Ba2LaGaSe5 in P-1 by r2SCAN and r2SCAN+rVV10 -> high-frequency relative permittivity 5.64, ionic permittivity 6.86, index of refraction (n) 2.37, birefringence Δn 0.075, electronic zero-frequency reflectivity R(0) 0.166, α_e 39.7 Å³ per formula unit
orthorhombic antiperovskite Ca3PN by HSE06 -> high-frequency relative permittivity 6.39, index of refraction (n) 2.53, birefringence Δn 0.029, electronic zero-frequency reflectivity R(0) 0.187, α_e 16.0 Å³ per formula unit
Mg2CaP2 in P-3m1 by r²SCAN -> high-frequency relative permittivity 7.00, ionic permittivity 6.42, index of refraction (n) 2.65, birefringence Δn 0.054, electronic zero-frequency reflectivity R(0) 0.204, α_e 17.1 Å³ per formula unit
thallium(I) perchlorate in Pnma by r²SCAN -> high-frequency relative permittivity 2.75, ionic permittivity 7.76, index of refraction (n) 1.66, birefringence Δn 0.008, electronic zero-frequency reflectivity R(0) 0.061, α_e 8.81 Å³ per formula unit; vs experiment: refractive index = 1.6427 (at 589 nm, least principal value)